Computed values

* CaSb2F12 (C2): SevenNet-l3i5+D3(BJ) (machine-learned potential) softest optical mode frequency at q = 0 (negative if unstable) 52.91 cm⁻¹
* MgLaAu4Zn2 (R-3m): PET-MAD-S 1.6 (machine-learned potential) softest optical mode frequency at q = 0 (negative if unstable) 46.40 cm⁻¹
* AuCu4 (I4/m): DFT (PBEsol) softest optical mode frequency at q = 0 (negative if unstable) 122.1 cm⁻¹
* Mg6Sn5Bi (Immm): DFT (PBEsol) softest optical mode frequency at q = 0 (negative if unstable) 37.45 cm⁻¹
* RuIr5Ga4 (P4/mmm): DFT (PBEsol) softest optical mode frequency at q = 0 (negative if unstable) 36.89 cm⁻¹
* Mg2LaInSi (I4mm): PET-OMAD-S (machine-learned potential) softest optical mode frequency at q = 0 (negative if unstable) 91.58 cm⁻¹
* ordered PbS0.8Se0.2 (I4/m): DFT (PBEsol) softest optical mode frequency at q = 0 (negative if unstable) 40.41 cm⁻¹
* Ta3Ru4Al (P4/mmm): MACE-MPA-0 (machine-learned potential) softest optical mode frequency at q = 0 (negative if unstable) 58.52 cm⁻¹
* MgAg4Al2 (R-3m): PET-OMat-S (machine-learned potential) softest optical mode frequency at q = 0 (negative if unstable) 54.68 cm⁻¹
* CoAl3 (P-3m1): DFT (PBEsol) softest optical mode frequency at q = 0 (negative if unstable) 105.5 cm⁻¹
* Ir3Ni (P4/mmm): PET-OMat-S (machine-learned potential) softest optical mode frequency at q = 0 (negative if unstable) 99.66 cm⁻¹
* TaNbMnB4 (Imm2): MACE-MPA-0 (machine-learned potential) softest optical mode frequency at q = 0 (negative if unstable) 152.9 cm⁻¹
* TiNb3Ga2 (Cmmm): DFT (PBEsol) softest optical mode frequency at q = 0 (negative if unstable) 126.1 cm⁻¹
* IrCo2Al4 (R-3m): PET-OMat-S (machine-learned potential) softest optical mode frequency at q = 0 (negative if unstable) 147.9 cm⁻¹
* CoCu2 (P-6m2): DFT (PBEsol) softest optical mode frequency at q = 0 (negative if unstable) 59.83 cm⁻¹
* Zr2TiSe6 (P-31m): rVV10 softest optical mode frequency at q = 0 (negative if unstable) 60.98 cm⁻¹